First-principles data

We ran PET-OMat-S (machine-learned potential) on FePt2Pd (P4/mmm) (on the lattice of FePt2Ni) (remark: without LO-TO splitting) and found that its highest zone-center phonon is 274 cm⁻¹.
When InGaN2 (No. 115) (+2% uniaxial strain along [110]) is calculated with PBE, the energy relative to the unstrained cell is 1.294 meV/atom and the uniaxial stress, positive in tension is 2.370 GPa.
When MgZnO2 (No. 74) is calculated with PBEsol, the energy relative to the R-3m order is -2.038 meV/atom.
We ran LDA on GeSi5 (No. 119) (remark: without LO-TO splitting) and found that its highest zone-center phonon is 506 cm⁻¹.